Within r2SCAN, N substituting for Si, plus added H, near the SiO2/Si(001) interface in structural model 2 (d_int = 0.8 Å (in a-SiO2, from interface #1)) (remark: one site in one model; includes a wider rearrangement of the stack; its depth differs with its charge; not checked against measurements) is found to have a binding energy Eb vs. H_i located 7.0 Å into the Si (EF at the Si CBM, positive = bound) of 3.07 eV.